First-principles data

When monoclinic Pt4SSe6Te (Cm) is calculated with MS-PBEl (remark: doubtful: it includes the strain energy of another functional's geometry), the enthalpy of mixing ΔH_mix from the C2/m end members Pt2Se3Te and Pt2Se3S is 1.276 meV/atom.